* W(110) [Im-3m]/tetragonal CuInTe2(110): r2SCAN+rVV10 with HSE06 band edges (remark: this method failed a lab check: a barrier's change between two metals on one substrate) barrier height ΦBn 0.15 eV, barrier height ΦBp 0.68 eV
* a-Lu2O3/4H-SiC gate stack: r2SCAN with hybrid band edges (remark: a learned potential made the glass; this method failed a lab check: barrier for electrons) conduction-edge offset (barrier for electrons) -0.023 eV
* Ga(010)/ZrS2 monolayer: r2SCAN+rVV10 with HSE06 band edges (remark: this method failed a lab check: a barrier's change between two contacts, against spectra) barrier height ΦBn 0.375 eV, barrier height ΦBp 1.611 eV
* 3C-SiC(110)–Zr2Ag interface: r2SCAN with HSE06 band edges (remark: this method failed its lab check) barrier height ΦBn 0.60 eV, barrier height ΦBp 1.62 eV
* V3Si on Si(111): r2SCAN with HSE06 band edges (remark: this method failed its lab check) barrier height ΦBn 0.45 eV, barrier height ΦBp 0.66 eV
* InGaAs2(001)–Dy interface: r2SCAN with HSE06 band edges (remark: this method failed a lab check: a barrier's change between two contacts on one III–V crystal; this method failed a lab check: a barrier's change between two nitrides or other such compounds on Si or Ge; 4f levels left out) barrier height ΦBn -0.23 eV, barrier height ΦBp 0.75 eV
* AlN(0001)–ZrNi2Ga interface: r2SCAN with HSE06 band edges (remark: this method failed its lab check) barrier height ΦBn 2.68 eV, barrier height ΦBp 2.93 eV
* W(110)/HfS2 monolayer: r2SCAN+rVV10 with HSE06 band edges (remark: the sheet didn't stay whole; this method failed a lab check: a barrier's change between two contacts, against spectra) barrier height ΦBn 0.487 eV, barrier height ΦBp 1.566 eV